DFT results

* Cu (copper) (Fm$\bar{3}$m), cleavage along a (111) plane doped with Zr at Cu sites, Zr areal density 4.52 nm⁻², i.e. 1 per 4 in-plane primitive cells, uncharged cell, interlayer spacing 2.06 Å at the cut: RPBE on rescaled r2SCAN geometries (remark: the same calculation in r2SCAN missed its lab check) relaxed ΔW$_{sep}$ per Zr atom (bulk-to-surface E$_{seg}$, negative if embrittling) -0.37 eV, relaxed (W$_{sep}$ − W$_{sep}$,pure)/W$_{sep}$,pure -11.3 %